Compound	Space group	Case	Functional	Remark	Result
cristobalite-like germanium diselenide	I-42d	Bi_Ge defect	HSE06	a charge may not be stable; this method missed its lab check on levels	ZPL of the conduction-band-to-defect transition (initial charge state 0) 1.54 eV; Franck–Condon relaxation energy on electron trapping by the 0 charge state 0.51 eV; mean phonon energy of the q → q − 1 electron-capture transition with q = 0 17 meV; HR factor S, lower limit (e⁻ capture, charge state 0) 29.6; classical barrier for nonradiative electron capture in the 0 charge state 0.52 eV; E_em (radiative e⁻ capture, initial charge 0) 1.03 eV
ordered AlSb0.5As0.5	P-4m2	Ta_Al defect, ordered alloy	r2SCAN+rVV10 with HSE06 band edges	-	ZPL (h⁺ capture at q = 0) 0.67 eV; reorganization energy for hole capture by the q = 0 defect 0.13 eV; average phonon energy for hole capture in charge state 0 31 meV; HR factor S, lower limit (h⁺ capture, charge state 0) 4.4; classical barrier for nonradiative hole capture in charge state 0 0.54 eV; emission linewidth at room temperature for hole capture by the 0 charge state 0.21 eV
ordered In0.25Al0.75P	P-43m	Mn_Al defect, ordered alloy	r2SCAN with HSE06 band edges	this method missed its lab check on levels	ZPL of the conduction-band-to-defect transition (initial charge state 0) 1.56 eV; Franck–Condon relaxation energy on electron trapping by the 0 charge state 0.26 eV; mean phonon energy of the q → q − 1 electron-capture transition with q = 0 36 meV; HR factor S, lower limit (e⁻ capture, charge state 0) 7.2; classical barrier for nonradiative electron capture in the 0 charge state 1.66 eV; free-to-bound emission linewidth at room temperature (electron capture in charge state 0) 0.29 eV
ZrSiO4 (zirconium silicate)	I4_1/amd	N_O defect	HSE06	not checked against measurements	ZPL of the conduction-band-to-defect transition (initial charge state 0) 3.98 eV; Franck–Condon relaxation energy on electron trapping by the 0 charge state 1.36 eV; mean phonon energy of the q → q − 1 electron-capture transition with q = 0 70 meV; HR factor S, lower limit (e⁻ capture, charge state 0) 19.4; classical barrier for nonradiative electron capture in the 0 charge state 1.26 eV; E_em (radiative e⁻ capture, initial charge 0) 2.62 eV
ordered Ga0.25Al0.75P	P-43m	Co_i defect, ordered alloy	r2SCAN with HSE06 band edges	a lower state may be missing	ZPL (h⁺ capture at q = 0) 1.69 eV; reorganization energy for hole capture by the q = 0 defect 0.34 eV; emission linewidth at room temperature for hole capture by the 0 charge state 0.32 eV
cubic zinc sulfide	-	C_i defect	DD-RSH-CAM	a lower state may be missing; this method missed its lab check on levels	ZPL of the conduction-band-to-defect transition (initial charge state +1) 2.26 eV; Franck–Condon relaxation energy on electron trapping by the +1 charge state 0.66 eV; mean phonon energy of the q → q − 1 electron-capture transition with q = +1 63 meV; HR factor S, lower limit (e⁻ capture, charge state +1) 10.5; classical barrier for nonradiative electron capture in the +1 charge state 0.97 eV; E_em (radiative e⁻ capture, initial charge +1) 1.60 eV
BN	F-43m	Rh on B's site	r2SCAN with HSE06 band edges	-	ZPL of the conduction-band-to-defect transition (initial charge state +1) 3.17 eV; Franck–Condon relaxation energy on electron trapping by the +1 charge state 0.43 eV; mean phonon energy of the q → q − 1 electron-capture transition with q = +1 130 meV; HR factor S, lower limit (e⁻ capture, charge state +1) 3.3; classical barrier for nonradiative electron capture in the +1 charge state 4.38 eV; free-to-bound emission linewidth at room temperature (electron capture in charge state +1) 0.56 eV
ordered ZnSe0.25S0.75	P-43m	Bi_Zn defect, ordered alloy	r2SCAN with HSE06 band edges + a polaron self-interaction correction	-	ZPL (h⁺ capture at q = 0) 2.08 eV; reorganization energy for hole capture by the q = 0 defect 0.57 eV; average phonon energy for hole capture in charge state 0 19 meV; HR factor S, lower limit (h⁺ capture, charge state 0) 30.8; classical barrier for nonradiative hole capture in charge state 0 0.99 eV; emission linewidth at room temperature for hole capture by the 0 charge state 0.41 eV
ordered AlSb0.125As0.875	F-43m	Ni_i defect, ordered alloy	r2SCAN with HSE06 band edges	a lower state may be missing	ZPL of the conduction-band-to-defect transition (initial charge state +1) 1.16 eV; Franck–Condon relaxation energy on electron trapping by the +1 charge state 0.17 eV; free-to-bound emission linewidth at room temperature (electron capture in charge state +1) 0.24 eV
tetragonal lead titanate	P4mm	Re_Ti defect	DD-RSH-CAM	-	ZPL (h⁺ capture at q = 0) 2.00 eV; reorganization energy for hole capture by the q = 0 defect 1.12 eV; average phonon energy for hole capture in charge state 0 77 meV; HR factor S, lower limit (h⁺ capture, charge state 0) 14.5; classical barrier for nonradiative hole capture in charge state 0 0.18 eV; photoluminescence peak energy for radiative recombination of a valence-band hole with the defect in charge state 0 0.89 eV
paratellurite (tellurium dioxide)	-	Pt_Te defect	HSE06	-	ZPL of the conduction-band-to-defect transition (initial charge state -1) 2.58 eV; Franck–Condon relaxation energy on electron trapping by the -1 charge state 1.24 eV; mean phonon energy of the q → q − 1 electron-capture transition with q = -1 55 meV; HR factor S, lower limit (e⁻ capture, charge state -1) 22.6; classical barrier for nonradiative electron capture in the -1 charge state 0.36 eV; E_em (radiative e⁻ capture, initial charge -1) 1.34 eV
t-hafnium oxide	-	Rh_Hf defect	HSE06	-	ZPL of the conduction-band-to-defect transition (initial charge state 0) 3.81 eV; Franck–Condon relaxation energy on electron trapping by the 0 charge state 1.02 eV; mean phonon energy of the q → q − 1 electron-capture transition with q = 0 78 meV; classical barrier for nonradiative electron capture in the 0 charge state 1.90 eV; E_em (radiative e⁻ capture, initial charge 0) 2.79 eV; free-to-bound emission linewidth at room temperature (electron capture in charge state 0) 0.70 eV
YAl3N4	Cm	B_i defect, ordered alloy	DD-RSH-CAM	a lower state may be missing; the guest may have taken a host atom's site; a charge may not be stable; this method missed its lab check on levels	ZPL (h⁺ capture at q = +2) 3.00 eV; reorganization energy for hole capture by the q = +2 defect 0.84 eV; average phonon energy for hole capture in charge state +2 64 meV; HR factor S, lower limit (h⁺ capture, charge state +2) 13.2; classical barrier for nonradiative hole capture in charge state +2 1.38 eV; photoluminescence peak energy for radiative recombination of a valence-band hole with the defect in charge state +2 2.15 eV
cubic BAs	F-43m	I on As's site	DD-RSH-CAM	-	ZPL (h⁺ capture at q = +1) 0.95 eV; reorganization energy for hole capture by the q = +1 defect 0.21 eV; average phonon energy for hole capture in charge state +1 66 meV; HR factor S, lower limit (h⁺ capture, charge state +1) 3.2; classical barrier for nonradiative hole capture in charge state +1 0.64 eV; photoluminescence peak energy for radiative recombination of a valence-band hole with the defect in charge state +1 0.73 eV
ordered Mg0.5Zn0.5Se	P-4m2	Cr_Mg defect, ordered alloy	r2SCAN+rVV10 with HSE06 band edges	this method missed its lab check on levels	ZPL of the conduction-band-to-defect transition (initial charge state +1) 1.86 eV; Franck–Condon relaxation energy on electron trapping by the +1 charge state 0.35 eV; mean phonon energy of the q → q − 1 electron-capture transition with q = +1 26 meV; HR factor S, lower limit (e⁻ capture, charge state +1) 13.6; classical barrier for nonradiative electron capture in the +1 charge state 1.65 eV; free-to-bound emission linewidth at room temperature (electron capture in charge state +1) 0.33 eV
2H-MoSe2	P63/mmc	Fe on Mo's site	r2SCAN+rVV10 with HSE06 band edges	this method missed its lab check on levels	ZPL (h⁺ capture at q = -1) 0.83 eV
ordered Ga0.75Al0.25P	P-43m	Pd_Ga defect, ordered alloy	r2SCAN with HSE06 band edges	-	ZPL of the conduction-band-to-defect transition (initial charge state 0) 1.20 eV; Franck–Condon relaxation energy on electron trapping by the 0 charge state 0.19 eV; mean phonon energy of the q → q − 1 electron-capture transition with q = 0 29 meV; HR factor S, lower limit (e⁻ capture, charge state 0) 6.3; classical barrier for nonradiative electron capture in the 0 charge state 1.38 eV; free-to-bound emission linewidth at room temperature (electron capture in charge state 0) 0.24 eV
ordered Mg0.125Zn0.875Se	F-43m	Sb_Se defect, ordered alloy, 16e site, 4 Zn neighbours at a mean 2.47 Å	DD-RSH-CAM	this method missed its lab check on levels	ZPL of the conduction-band-to-defect transition (initial charge state 0) 1.73 eV; Franck–Condon relaxation energy on electron trapping by the 0 charge state 0.45 eV; mean phonon energy of the q → q − 1 electron-capture transition with q = 0 23 meV; HR factor S, lower limit (e⁻ capture, charge state 0) 19.4; classical barrier for nonradiative electron capture in the 0 charge state 0.91 eV; E_em (radiative e⁻ capture, initial charge 0) 1.28 eV
HfSiO4	I41/amd	Pb on Hf's site	DD-RSH-CAM	a charge may not be stable	ZPL (h⁺ capture at q = -1) 4.70 eV; reorganization energy for hole capture by the q = -1 defect 1.21 eV; average phonon energy for hole capture in charge state -1 81 meV; HR factor S, lower limit (h⁺ capture, charge state -1) 15.0; classical barrier for nonradiative hole capture in charge state -1 2.52 eV; photoluminescence peak energy for radiative recombination of a valence-band hole with the defect in charge state -1 3.49 eV
ordered Sc0.125Al0.875N	Cm	K_Sc defect, ordered alloy	DD-RSH-CAM	-	ZPL of the conduction-band-to-defect transition (initial charge state -1) 2.92 eV; Franck–Condon relaxation energy on electron trapping by the -1 charge state 0.96 eV; mean phonon energy of the q → q − 1 electron-capture transition with q = -1 72 meV; HR factor S, lower limit (e⁻ capture, charge state -1) 13.2; classical barrier for nonradiative electron capture in the -1 charge state 1.01 eV; E_em (radiative e⁻ capture, initial charge -1) 1.97 eV